DFT results

TiNbGa2As2 (space group P4mm) was studied in TM, where its formation energy from the elements equals -0.6 eV per atom.